Calculated properties

formula, space group, system, method, EA [eV]
Zr2N2O, C2/m, "(100) surface, 9.5 Å film", r2SCAN+D3(BJ)-ATM, 2.59